Relaxed structures from a DFT study of Sc on Si's site at the C core of the basal 90° Shockley partial in SiC (P63mc)

They can include metastable forms and reference structures, such as a clean host or a free molecule. Learned potentials proposed many of the starting structures, and made any amorphous part.

The defect in the dipole's cell (C448ScSi447, net moment 1 μB), relaxed in r2SCAN:
896
Lattice="19.5527 -20.1928 -1.5565 17.7566 20.1928 1.5522 0 0 12.3107" pbc="T T T"
C 8.887 -5.509 -0.064
Si 8.96 -2.38 -0.149
C 17.581 -17.964 -0.017
Si 19.374 -17.342 -0.014
C 19.458 -15.449 -0.013
Si 15.941 -14.795 -0.013
Si 21.248 -14.825 -0.014
C 15.972 -12.904 -0.012
C 21.286 -12.921 -0.013
Si 14.207 -12.275 -0.012
Si 19.514 -12.288 -0.012
Si 24.854 -12.305 -0.017
C 14.205 -10.401 -0.013
C 19.521 -10.395 -0.011
C 24.865 -10.394 -0.012
Si 12.429 -9.792 -0.015
Si 17.743 -9.765 -0.011
Si 23.084 -9.754 -0.011
Si 28.433 -9.754 -0.012
C 12.41 -7.917 -0.02
C 17.719 -7.872 -0.01
C 23.074 -7.843 -0.008
C 28.441 -7.825 -0.007
Si 8.881 -7.359 -0.036
Si 14.169 -7.281 -0.013
Si 19.489 -7.24 -0.009
Si 24.857 -7.196 -0.007
Si 30.234 -7.2 -0.015
C 14.125 -5.403 -0.009
C 19.434 -5.35 -0.007
C 24.827 -5.284 -0.002
C 30.259 -5.284 -0.02
Si 10.642 -4.891 -0.018
Si 5.402 -4.824 -0.022
Si 15.87 -4.746 -0.006
Si 21.199 -4.705 -0.008
Si 32.079 -4.686 -0.012
Si 26.617 -4.615 0.032
C 10.646 -3.064 -0.002
C 5.481 -2.949 -0.018
C 15.765 -2.854 0.002
C 21.083 -2.81 -0.01
C 32.161 -2.781 -0.018
Si 3.788 -2.241 0.005
Si 13.978 -2.248 0.006
Si 19.263 -2.197 -0.004
Si 24.64 -2.115 0.013
Si 30.373 -2.105 -0.03
C 13.77 -0.36 0.03
C 19.054 -0.312 -0.001
C 36.011 -0.303 -0.01
C 26.562 -2.682 0.092
C 4.052 -0.35 0.068
Si 5.959 0.221 0.078
Si 11.973 0.25 0.084
Si 27.169 0.538 0.371
Si 9.427 0.215 1.274
C 8.06 -3.043 1.372
Si 25.078 0.534 1.405
C 8.982 2.11 1.45
C 20.234 -17.98 1.528
C 22.123 -15.466 1.527
C 16.809 -15.432 1.525
Si 23.924 -14.853 1.52
Si 18.588 -14.808 1.525
C 13.327 -12.882 1.527
C 18.625 -12.912 1.526
C 23.956 -12.939 1.523
Si 16.858 -12.281 1.526
Si 22.181 -12.296 1.526
C 11.55 -10.412 1.525
C 16.86 -10.397 1.526
C 22.191 -10.394 1.528
C 27.541 -10.401 1.527
Si 9.773 -9.811 1.522
Si 15.085 -9.776 1.526
Si 20.409 -9.762 1.528
Si 25.76 -9.751 1.527
C 9.764 -7.947 1.509
C 15.062 -7.892 1.525
C 20.39 -7.861 1.53
C 25.761 -7.829 1.531
Si 11.528 -7.327 1.525
Si 16.823 -7.255 1.529
Si 22.166 -7.224 1.531
Si 27.548 -7.184 1.536
C 6.253 -5.469 1.513
C 11.507 -5.467 1.53
C 16.769 -5.37 1.532
C 22.116 -5.329 1.532
C 27.555 -5.264 1.548
Si 8.023 -4.887 1.458
Si 13.239 -4.785 1.531
Si 18.524 -4.725 1.532
Si 23.89 -4.674 1.535
Si 29.383 -4.652 1.533
C 2.881 -2.876 1.534
C 13.166 -2.894 1.547
C 18.409 -2.832 1.535
C 23.773 -2.78 1.537
C 29.453 -2.756 1.533
Si 6.364 -2.366 1.519
Si 11.397 -2.3 1.533
Si 16.607 -2.215 1.542
Si 21.936 -2.174 1.534
Si 33.115 -2.171 1.524
C 1.341 -0.318 1.546
C 21.691 -0.293 1.532
C 33.359 -0.279 1.498
Si 19.892 0.328 1.542
Si 35.161 0.337 1.519
Si 29.926 0.396 1.523
C 3.361 2.192 1.545
C 19.725 2.22 1.545
Si 5.198 2.788 1.532
Si 10.761 2.771 1.533
Si 21.47 2.864 1.542
Si 31.86 2.895 1.542
C 5.256 4.695 1.535
C 10.696 4.675 1.541
C 16.073 4.716 1.547
C 21.397 4.748 1.546
C 31.923 4.781 1.542
Si 7.06 5.324 1.519
Si 12.476 5.327 1.545
Si 17.841 5.357 1.546
Si 28.427 5.457 1.547
C 7.078 7.244 1.536
C 12.448 7.238 1.544
C 17.8 7.252 1.545
C 23.119 7.28 1.547
C 28.427 7.321 1.542
Si 10.658 7.866 1.544
Si 16.016 7.874 1.546
Si 21.342 7.884 1.544
Si 26.651 7.912 1.547
C 10.66 9.782 1.546
C 16.008 9.768 1.545
C 21.328 9.762 1.541
C 26.644 9.773 1.537
Si 14.23 10.409 1.547
Si 19.557 10.394 1.543
Si 24.867 10.378 1.539
C 24.864 12.244 1.532
C 14.251 12.314 1.548
C 19.569 12.283 1.543
Si 16.039 12.932 1.546
Si 21.343 12.892 1.54
C 16.093 14.825 1.547
C 21.383 14.772 1.539
Si 17.889 15.449 1.546
C 18.001 17.345 1.55
Si 16.254 17.995 1.548
Si 27.659 -2.091 1.608
C 11.191 -0.405 1.633
C 16.391 -0.329 1.559
Si 3.152 0.3 1.557
Si 14.571 0.29 1.586
C 14.387 2.184 1.558
C 30.084 2.289 1.557
C 24.911 2.386 1.552
Si 16.157 2.825 1.551
Si 26.663 2.99 1.602
C 26.666 4.846 1.573
Si 23.148 5.401 1.551
C 6.747 -0.532 1.742
C 28.155 -0.238 1.738
C 8.268 -0.534 2.484
Si 8.802 -2.362 2.906
Si 8.882 -7.347 3.043
C 8.877 -5.487 3.019
Si 10.614 -4.833 3.047
Si 24.68 -2.119 3.045
C 24.408 -0.237 3.002
C 30.819 -0.247 3.013
Si 32.563 0.362 3.05
Si 7.947 2.731 2.982
C 7.957 4.652 3.037
C 17.577 -17.964 3.063
Si 19.37 -17.341 3.066
C 19.455 -15.448 3.065
Si 15.952 -14.782 3.065
Si 21.245 -14.824 3.065
C 15.979 -12.897 3.066
C 21.284 -12.921 3.065
Si 14.21 -12.277 3.067
Si 19.513 -12.288 3.066
Si 24.856 -12.311 3.061
C 14.208 -10.404 3.066
C 19.52 -10.395 3.067
C 24.867 -10.398 3.066
Si 12.433 -9.797 3.063
Si 17.742 -9.766 3.067
Si 23.085 -9.756 3.067
Si 28.433 -9.754 3.067
C 12.418 -7.928 3.059
C 17.718 -7.873 3.068
C 23.075 -7.844 3.069
C 28.441 -7.825 3.076
Si 14.173 -7.284 3.063
Si 19.488 -7.241 3.069
Si 24.857 -7.197 3.07
Si 30.234 -7.201 3.077
C 14.132 -5.407 3.065
C 19.432 -5.351 3.072
C 24.83 -5.287 3.07
C 30.26 -5.284 3.084
Si 5.403 -4.826 3.058
Si 15.873 -4.746 3.072
Si 21.197 -4.707 3.071
Si 32.086 -4.693 3.073
Si 26.62 -4.618 3.076
C 5.486 -2.949 3.064
C 10.57 -2.938 3.057
C 15.772 -2.852 3.081
C 21.077 -2.815 3.072
C 32.18 -2.799 3.077
C 26.569 -2.686 3.079
Si 3.777 -2.252 3.071
Si 13.984 -2.245 3.089
Si 19.261 -2.199 3.076
Si 30.411 -2.109 3.069
C 3.968 -0.354 3.1
C 19.045 -0.315 3.075
C 35.996 -0.301 3.07
Si 5.764 0.235 3.123
Si 0.498 0.321 3.085
Si 17.247 0.313 3.089
Si 22.553 0.359 3.051
C 6.074 2.128 3.064
C 11.676 2.13 3.103
C 17.072 2.206 3.087
C 22.355 2.246 3.083
C 32.712 2.256 3.075
C 27.528 2.377 3.148
Si 2.492 2.83 3.085
Si 13.461 2.791 3.099
Si 18.827 2.844 3.082
Si 24.071 2.928 3.102
Si 34.488 2.871 3.074
Si 29.278 2.999 3.092
C 13.383 4.689 3.087
C 18.743 4.73 3.083
C 24.032 4.799 3.101
C 29.302 4.851 3.082
Si 9.762 5.288 3.072
Si 15.162 5.34 3.087
Si 20.502 5.372 3.084
Si 25.784 5.442 3.107
Si 31.072 5.436 3.081
C 9.76 7.217 3.08
C 15.125 7.243 3.085
C 20.464 7.261 3.083
C 25.77 7.308 3.09
Si 7.979 7.871 3.076
Si 13.336 7.867 3.085
Si 18.684 7.878 3.083
Si 23.994 7.9 3.085
Si 29.312 7.917 3.081
C 13.333 9.773 3.086
C 18.672 9.764 3.082
C 23.983 9.765 3.078
Si 11.554 10.426 3.085
Si 16.899 10.401 3.083
Si 22.21 10.385 3.08
C 11.568 12.349 3.087
C 16.917 12.298 3.084
C 22.214 12.264 3.078
Si 18.697 12.917 3.082
Si 23.988 12.859 3.072
Si 13.365 12.956 3.085
C 18.749 14.806 3.083
C 13.409 14.855 3.084
Si 20.534 15.424 3.079
Si 15.219 15.469 3.085
C 15.325 17.367 3.084
Si 18.907 17.979 3.089
C 13.723 -0.361 3.151
Si 11.861 0.23 3.205
Si 27.876 0.565 3.444
Si 8.325 0.215 4.273
C 8.048 -3.016 4.49
Si 29.97 0.541 4.472
C 8.792 2.084 4.516
C 20.234 -17.979 4.604
C 22.123 -15.466 4.603
C 16.807 -15.434 4.605
Si 23.923 -14.853 4.6
Si 18.587 -14.81 4.606
C 13.324 -12.89 4.606
C 18.625 -12.913 4.605
C 23.956 -12.939 4.6
Si 16.859 -12.281 4.606
Si 22.18 -12.296 4.603
C 11.551 -10.413 4.602
C 16.86 -10.397 4.607
C 22.191 -10.394 4.605
C 27.54 -10.404 4.602
Si 9.774 -9.814 4.596
Si 15.085 -9.775 4.605
Si 20.41 -9.761 4.606
Si 25.76 -9.751 4.605
C 9.767 -7.951 4.581
C 15.061 -7.89 4.604
C 20.392 -7.859 4.608
C 25.76 -7.827 4.609
Si 11.528 -7.325 4.588
Si 16.823 -7.256 4.607
Si 22.169 -7.222 4.608
Si 27.543 -7.175 4.614
C 6.253 -5.474 4.59
C 11.506 -5.459 4.581
C 16.77 -5.37 4.611
C 22.123 -5.324 4.61
C 27.532 -5.24 4.626
Si 8.015 -4.877 4.551
Si 13.248 -4.799 4.603
Si 18.524 -4.726 4.612
Si 23.901 -4.668 4.608
Si 29.337 -4.601 4.609
C 2.877 -2.872 4.608
C 13.184 -2.919 4.615
C 18.41 -2.833 4.616
C 23.807 -2.765 4.6
C 29.335 -2.627 4.605
Si 11.42 -2.367 4.621
Si 6.365 -2.309 4.595
Si 16.612 -2.216 4.621
Si 21.947 -2.172 4.604
Si 33.125 -2.172 4.607
C 1.348 -0.319 4.63
C 16.412 -0.33 4.632
C 21.691 -0.293 4.582
C 33.359 -0.28 4.605
Si 3.164 0.296 4.649
Si 14.608 0.291 4.65
Si 19.891 0.328 4.605
Si 35.157 0.338 4.613
Si 25.118 0.387 4.601
C 3.367 2.187 4.628
C 14.403 2.184 4.633
C 19.721 2.22 4.62
C 24.958 2.284 4.633
C 30.142 2.391 4.62
Si 10.686 2.69 4.608
Si 5.202 2.781 4.621
Si 16.166 2.828 4.627
Si 21.463 2.864 4.619
Si 31.893 2.937 4.616
C 10.657 4.625 4.619
C 5.259 4.686 4.616
C 16.075 4.717 4.624
C 21.395 4.749 4.622
C 26.664 4.832 4.649
C 31.943 4.809 4.617
Si 7.066 5.297 4.595
Si 12.455 5.301 4.622
Si 17.843 5.358 4.623
Si 23.142 5.414 4.628
Si 28.427 5.446 4.631
C 7.082 7.225 4.611
C 12.437 7.221 4.622
C 17.801 7.252 4.622
C 23.115 7.287 4.624
C 28.427 7.314 4.622
Si 10.654 7.86 4.62
Si 16.016 7.873 4.622
Si 21.34 7.887 4.622
Si 26.652 7.91 4.625
C 10.659 9.779 4.622
C 16.007 9.768 4.622
C 21.326 9.763 4.619
C 26.644 9.77 4.615
Si 14.23 10.409 4.623
Si 19.556 10.394 4.62
Si 24.868 10.378 4.615
C 24.867 12.247 4.609
C 14.25 12.315 4.623
C 19.568 12.284 4.62
Si 16.038 12.932 4.622
Si 21.343 12.892 4.617
C 16.091 14.826 4.623
C 21.383 14.772 4.616
Si 17.887 15.45 4.622
C 17.996 17.348 4.625
Si 16.248 17.996 4.625
Si 27.378 -2.063 4.674
C 6.584 -0.413 4.67
Si 26.67 2.972 4.676
C 11.051 -0.535 4.824
C 26.893 -0.231 4.799
C 9.521 -0.555 5.438
Si 8.97 -2.389 5.951
C 17.582 -17.964 6.139
Si 19.374 -17.343 6.144
C 19.458 -15.449 6.144
Si 15.941 -14.795 6.143
Si 21.248 -14.826 6.144
C 15.972 -12.904 6.143
C 21.286 -12.922 6.143
Si 14.207 -12.275 6.143
Si 19.514 -12.288 6.144
Si 24.854 -12.307 6.138
C 14.205 -10.401 6.142
C 19.521 -10.395 6.144
C 24.865 -10.395 6.143
Si 12.43 -9.792 6.14
Si 17.743 -9.765 6.145
Si 23.084 -9.754 6.144
Si 28.433 -9.755 6.142
C 12.411 -7.918 6.135
C 17.719 -7.872 6.146
C 23.075 -7.843 6.147
C 28.441 -7.826 6.148
Si 8.883 -7.365 6.115
Si 14.17 -7.283 6.143
Si 19.489 -7.24 6.147
Si 24.857 -7.196 6.148
Si 30.234 -7.201 6.139
C 8.889 -5.516 6.085
C 14.127 -5.405 6.148
C 19.434 -5.35 6.15
C 30.259 -5.284 6.135
Si 10.641 -4.891 6.133
Si 5.395 -4.832 6.12
Si 21.199 -4.706 6.148
Si 32.079 -4.686 6.143
C 10.646 -3.057 6.143
C 5.462 -2.951 6.108
C 21.083 -2.81 6.147
C 32.161 -2.781 6.137
Si 3.768 -2.247 6.149
Si 30.373 -2.105 6.126
C 24.232 -0.261 6.105
C 36.008 -0.303 6.145
C 30.641 -0.214 6.079
Si 22.488 0.35 6.131
Si 32.496 0.373 6.123
Si 7.942 2.718 6.102
C 7.959 4.643 6.137
Si 23.989 12.855 6.148
C 24.827 -5.284 6.153
Si 15.873 -4.748 6.151
Si 26.617 -4.615 6.187
C 15.771 -2.856 6.16
C 26.562 -2.682 6.247
Si 13.987 -2.254 6.162
Si 19.264 -2.197 6.153
Si 24.64 -2.115 6.168
C 4.024 -0.353 6.202
C 13.788 -0.365 6.191
C 19.056 -0.312 6.158
Si 5.877 0.231 6.232
Si 12 0.229 6.229
Si 0.495 0.322 6.161
Si 17.243 0.313 6.173
C 6.092 2.129 6.178
C 11.69 2.121 6.153
C 17.071 2.205 6.168
C 22.346 2.245 6.154
C 32.7 2.258 6.154
C 27.515 2.354 6.227
Si 2.491 2.832 6.165
Si 13.469 2.799 6.161
Si 18.827 2.841 6.162
Si 24.066 2.932 6.156
Si 29.269 2.947 6.175
Si 34.484 2.868 6.156
C 13.384 4.692 6.162
C 18.743 4.729 6.162
C 24.029 4.801 6.159
C 29.295 4.82 6.168
Si 9.761 5.286 6.153
Si 15.163 5.341 6.16
Si 20.502 5.371 6.162
Si 25.783 5.44 6.181
Si 31.065 5.425 6.159
C 9.76 7.215 6.158
C 15.125 7.243 6.16
C 20.464 7.26 6.161
C 25.77 7.307 6.166
Si 7.979 7.869 6.151
Si 13.336 7.864 6.159
Si 18.684 7.877 6.161
Si 23.994 7.899 6.162
Si 29.312 7.918 6.159
C 13.335 9.77 6.16
C 18.671 9.764 6.159
C 23.983 9.764 6.155
Si 11.556 10.421 6.161
Si 16.898 10.4 6.161
Si 22.21 10.384 6.157
C 11.574 12.337 6.164
C 16.916 12.298 6.161
C 22.214 12.263 6.155
Si 18.696 12.916 6.159
Si 13.368 12.953 6.164
C 18.747 14.806 6.159
C 13.415 14.851 6.166
Si 20.531 15.424 6.155
Si 15.222 15.468 6.164
C 15.331 17.365 6.166
Si 18.902 17.978 6.166
Si 27.169 0.537 6.526
Si 9.414 0.204 7.226
C 8.038 -3.061 7.486
Si 8.02 -4.913 7.602
Si 25.078 0.534 7.56
C 8.974 2.08 7.591
C 20.236 -17.981 7.685
C 22.126 -15.468 7.684
C 16.809 -15.432 7.681
Si 23.927 -14.855 7.68
Si 18.587 -14.808 7.681
C 13.327 -12.882 7.683
C 18.625 -12.912 7.682
C 23.957 -12.94 7.679
Si 16.858 -12.281 7.681
Si 22.182 -12.296 7.682
C 11.55 -10.412 7.681
C 16.86 -10.397 7.682
C 22.192 -10.394 7.683
C 27.54 -10.401 7.681
Si 9.773 -9.812 7.678
Si 15.085 -9.776 7.682
Si 20.409 -9.762 7.684
Si 25.76 -9.75 7.682
C 9.764 -7.947 7.664
C 15.062 -7.892 7.681
C 20.39 -7.861 7.686
C 25.761 -7.828 7.686
Si 11.528 -7.329 7.679
Si 16.823 -7.256 7.685
Si 22.166 -7.224 7.686
Si 27.548 -7.183 7.691
C 6.246 -5.472 7.662
C 11.505 -5.466 7.681
C 16.769 -5.37 7.689
C 22.117 -5.329 7.688
C 27.555 -5.264 7.703
Si 13.238 -4.787 7.685
Si 18.524 -4.725 7.689
Si 23.89 -4.674 7.69
Si 29.383 -4.652 7.688
C 2.879 -2.878 7.687
C 13.159 -2.894 7.699
C 18.408 -2.832 7.693
C 23.773 -2.78 7.692
C 29.453 -2.756 7.688
Si 6.319 -2.41 7.653
Si 11.387 -2.313 7.676
Si 16.606 -2.215 7.701
Si 21.936 -2.174 7.69
Si 33.115 -2.171 7.681
C 11.129 -0.421 7.75
C 1.337 -0.319 7.699
C 16.388 -0.329 7.72
C 21.692 -0.292 7.688
C 33.36 -0.279 7.654
Si 3.144 0.298 7.711
Si 14.567 0.29 7.747
Si 19.893 0.329 7.699
Si 35.161 0.337 7.677
Si 29.926 0.396 7.679
C 3.362 2.189 7.705
C 14.385 2.183 7.713
C 19.726 2.221 7.7
C 30.084 2.289 7.713
C 24.912 2.386 7.708
Si 5.198 2.785 7.705
Si 10.761 2.762 7.687
Si 16.157 2.825 7.706
Si 21.47 2.864 7.697
Si 31.86 2.895 7.698
C 5.256 4.692 7.694
C 10.69 4.665 7.696
C 16.071 4.715 7.701
C 21.397 4.748 7.701
C 26.666 4.845 7.729
C 31.923 4.78 7.697
Si 7.059 5.319 7.669
Si 12.474 5.323 7.701
Si 17.841 5.356 7.7
Si 23.148 5.401 7.707
Si 28.427 5.457 7.703
C 7.079 7.239 7.684
C 12.446 7.234 7.7
C 17.8 7.251 7.699
C 23.119 7.28 7.702
C 28.427 7.321 7.697
Si 10.657 7.864 7.696
Si 16.015 7.873 7.699
Si 21.342 7.884 7.699
Si 26.652 7.912 7.702
C 10.659 9.781 7.699
C 16.007 9.767 7.699
C 21.327 9.761 7.696
C 26.644 9.772 7.692
Si 14.23 10.408 7.699
Si 19.556 10.393 7.698
Si 24.867 10.376 7.693
C 24.865 12.242 7.686
C 14.25 12.313 7.701
C 19.567 12.282 7.697
Si 16.038 12.931 7.701
Si 21.341 12.89 7.693
C 16.092 14.825 7.702
C 21.379 14.77 7.691
Si 17.887 15.449 7.7
C 17.999 17.345 7.704
Si 16.252 17.995 7.703
Si 27.659 -2.091 7.763
C 6.676 -0.563 7.808
Si 26.663 2.99 7.758
C 28.155 -0.238 7.893
C 8.149 -0.669 8.218
Si 8.777 -2.434 9.039
C 17.577 -17.963 9.218
Si 19.371 -17.342 9.221
C 19.456 -15.448 9.22
Si 15.952 -14.781 9.221
Si 21.246 -14.824 9.22
C 15.978 -12.897 9.222
C 21.285 -12.921 9.22
Si 14.21 -12.277 9.223
Si 19.513 -12.288 9.221
Si 24.858 -12.309 9.216
C 14.207 -10.404 9.222
C 19.521 -10.395 9.223
C 24.867 -10.396 9.221
Si 12.432 -9.796 9.219
Si 17.742 -9.766 9.222
Si 23.085 -9.755 9.222
Si 28.433 -9.753 9.223
C 12.417 -7.927 9.213
C 17.718 -7.873 9.224
C 23.075 -7.843 9.224
C 28.441 -7.824 9.231
Si 8.88 -7.35 9.199
Si 14.171 -7.283 9.219
Si 19.488 -7.241 9.225
Si 24.857 -7.197 9.225
Si 30.234 -7.2 9.232
C 8.873 -5.487 9.172
C 14.128 -5.404 9.221
C 19.432 -5.351 9.228
C 24.83 -5.287 9.226
C 30.261 -5.284 9.24
Si 5.399 -4.837 9.214
Si 10.614 -4.843 9.201
Si 15.869 -4.744 9.228
Si 21.197 -4.707 9.227
Si 32.086 -4.693 9.229
Si 26.62 -4.618 9.232
C 5.48 -2.968 9.216
C 10.559 -2.94 9.202
C 15.761 -2.85 9.236
C 21.077 -2.815 9.228
C 32.181 -2.799 9.232
C 26.57 -2.686 9.234
Si 3.775 -2.256 9.226
Si 13.968 -2.244 9.245
Si 19.26 -2.198 9.232
Si 24.681 -2.119 9.201
Si 30.411 -2.109 9.225
C 3.967 -0.358 9.243
C 19.044 -0.314 9.231
C 36 -0.302 9.227
C 24.409 -0.237 9.157
C 30.819 -0.247 9.169
Si 0.504 0.32 9.244
Si 17.245 0.314 9.246
Si 22.554 0.36 9.206
Si 32.563 0.362 9.206
C 6.104 2.11 9.227
C 17.071 2.207 9.242
C 22.355 2.246 9.238
C 32.712 2.256 9.23
Si 2.496 2.827 9.247
Si 7.976 2.764 9.176
Si 18.826 2.844 9.237
Si 34.488 2.871 9.23
Si 29.278 2.999 9.248
C 7.962 4.675 9.184
C 13.385 4.693 9.242
C 18.743 4.731 9.238
C 29.302 4.851 9.237
Si 9.773 5.303 9.233
Si 15.163 5.341 9.24
Si 20.502 5.373 9.239
Si 31.072 5.436 9.236
C 9.763 7.226 9.234
C 15.126 7.245 9.239
C 20.464 7.261 9.238
C 25.77 7.309 9.246
Si 7.98 7.872 9.229
Si 13.339 7.873 9.239
Si 18.684 7.877 9.238
Si 23.994 7.899 9.24
Si 29.311 7.917 9.237
C 13.334 9.777 9.238
C 18.671 9.764 9.237
C 23.982 9.765 9.234
Si 11.554 10.427 9.238
Si 16.898 10.4 9.238
Si 22.209 10.384 9.235
C 11.568 12.35 9.241
C 16.916 12.298 9.239
C 22.212 12.262 9.232
Si 18.696 12.915 9.237
Si 23.985 12.853 9.224
Si 13.366 12.956 9.239
C 18.748 14.805 9.238
C 13.41 14.855 9.24
Si 20.532 15.421 9.234
Si 15.219 15.469 9.24
C 15.325 17.367 9.241
Si 18.904 17.977 9.244
C 13.68 -0.36 9.302
Si 5.778 0.203 9.298
Si 11.801 0.241 9.348
C 11.667 2.139 9.26
C 27.528 2.377 9.304
Si 13.459 2.794 9.254
Si 24.072 2.928 9.257
C 24.032 4.799 9.256
Si 25.784 5.443 9.262
Si 27.876 0.565 9.599
Sc 8.57 0.193 10.279
Si 29.97 0.541 10.627
C 9.764 -7.949 10.738
Si 11.526 -7.326 10.743
C 6.255 -5.469 10.749
C 11.502 -5.461 10.735
Si 8.018 -4.875 10.712
C 8.05 -3.002 10.656
C 21.692 -0.293 10.737
C 8.893 2.285 10.71
C 20.236 -17.979 10.758
C 22.125 -15.466 10.756
C 16.807 -15.434 10.76
Si 23.927 -14.853 10.752
Si 18.587 -14.81 10.76
C 13.324 -12.889 10.761
C 18.624 -12.913 10.76
C 23.957 -12.938 10.754
Si 16.858 -12.281 10.761
Si 22.181 -12.296 10.758
C 11.55 -10.412 10.758
C 16.86 -10.397 10.762
C 22.192 -10.394 10.761
C 27.539 -10.401 10.758
Si 9.773 -9.812 10.753
Si 15.084 -9.774 10.76
Si 20.41 -9.761 10.761
Si 25.76 -9.749 10.76
C 15.06 -7.889 10.759
C 20.392 -7.859 10.763
C 25.759 -7.826 10.765
Si 16.822 -7.255 10.762
Si 22.169 -7.222 10.763
Si 27.543 -7.174 10.77
C 16.768 -5.369 10.765
C 22.123 -5.324 10.765
C 27.533 -5.24 10.782
Si 13.241 -4.795 10.76
Si 18.523 -4.725 10.767
Si 23.901 -4.667 10.763
Si 29.337 -4.601 10.765
C 2.887 -2.872 10.77
C 13.162 -2.911 10.77
C 18.406 -2.832 10.77
C 23.807 -2.765 10.755
C 29.335 -2.627 10.76
Si 11.388 -2.364 10.788
Si 6.348 -2.312 10.759
Si 16.605 -2.214 10.775
Si 21.948 -2.172 10.76
Si 33.126 -2.172 10.762
Si 27.378 -2.063 10.829
C 6.536 -0.482 10.811
C 1.362 -0.32 10.789
C 16.398 -0.328 10.782
C 33.36 -0.28 10.76
Si 3.188 0.29 10.814
Si 14.587 0.294 10.802
Si 19.891 0.328 10.76
Si 35.159 0.338 10.769
Si 25.118 0.387 10.756
C 3.38 2.183 10.785
C 14.4 2.187 10.786
C 19.721 2.22 10.775
C 24.959 2.284 10.789
C 30.142 2.391 10.776
Si 5.224 2.769 10.785
Si 10.704 2.769 10.778
Si 16.164 2.829 10.781
Si 21.463 2.864 10.774
Si 31.893 2.937 10.771
Si 26.67 2.972 10.831
C 5.267 4.682 10.771
C 10.696 4.685 10.777
C 16.076 4.718 10.779
C 21.394 4.75 10.777
C 26.664 4.832 10.804
C 31.942 4.809 10.773
Si 7.073 5.306 10.758
Si 12.473 5.331 10.78
Si 17.843 5.358 10.778
Si 23.141 5.414 10.783
Si 28.427 5.446 10.786
C 7.084 7.232 10.765
C 12.45 7.242 10.778
C 17.802 7.253 10.777
C 23.115 7.288 10.779
C 28.427 7.314 10.778
Si 10.659 7.869 10.775
Si 16.017 7.875 10.777
Si 21.339 7.887 10.777
Si 26.652 7.911 10.781
C 10.66 9.784 10.777
C 16.007 9.769 10.777
C 21.326 9.763 10.775
C 26.643 9.771 10.77
Si 14.231 10.411 10.778
Si 19.555 10.393 10.776
Si 24.867 10.378 10.771
C 24.864 12.248 10.764
C 14.25 12.317 10.778
C 19.567 12.282 10.776
Si 16.039 12.933 10.778
Si 21.341 12.89 10.773
C 16.093 14.826 10.778
C 21.38 14.768 10.771
Si 17.888 15.45 10.778
C 18 17.348 10.783
Si 16.25 17.996 10.782
C 10.961 -0.53 11.018
C 26.893 -0.231 10.954
C 9.495 -0.593 11.896
C 30.641 -0.214 12.234
C 24.232 -0.261 12.26
Si 0.502 0.321 12.316
Si 17.239 0.313 12.323
Si 22.489 0.35 12.286
Si 32.496 0.373 12.278
C 6.128 2.131 12.33
C 11.698 2.146 12.31
C 17.069 2.206 12.322
C 22.346 2.245 12.309
C 32.7 2.258 12.309
Si 2.494 2.83 12.317
Si 7.994 2.75 12.259
Si 13.471 2.807 12.319
Si 18.826 2.842 12.317
Si 24.066 2.933 12.311
Si 29.269 2.947 12.33
Si 34.483 2.868 12.311
C 7.964 4.678 12.307
C 13.392 4.702 12.318
C 18.743 4.729 12.317
C 24.029 4.801 12.315
C 29.295 4.82 12.323
Si 9.77 5.308 12.31
Si 15.167 5.346 12.318
Si 20.502 5.371 12.317
Si 25.783 5.44 12.336
Si 31.065 5.425 12.314
C 9.764 7.231 12.315
C 15.129 7.247 12.317
C 20.464 7.26 12.316
C 25.77 7.307 12.322
Si 7.98 7.873 12.309
Si 13.341 7.874 12.316
Si 18.684 7.878 12.316
Si 23.994 7.899 12.318
Si 29.311 7.918 12.314
C 13.336 9.776 12.317
C 18.671 9.764 12.315
C 23.983 9.765 12.311
Si 11.557 10.423 12.317
Si 16.898 10.401 12.316
Si 22.21 10.385 12.313
C 11.574 12.339 12.32
C 16.916 12.299 12.317
C 22.215 12.264 12.31
Si 18.697 12.917 12.315
Si 23.989 12.858 12.306
Si 13.368 12.953 12.32
C 18.75 14.807 12.316
C 13.416 14.852 12.322
Si 20.535 15.425 12.314
Si 15.223 15.468 12.319
C 15.332 17.365 12.321
Si 18.911 17.978 12.325
C 27.515 2.354 12.383
